DFT results

With PBE+D3(BJ), we obtain for a 2D form of ZrSnSe$_4$ (P2/m, no. 10) (3-layer slab) a density of states within about 0.2 eV of the Fermi level of 0.238 states/eV per atom.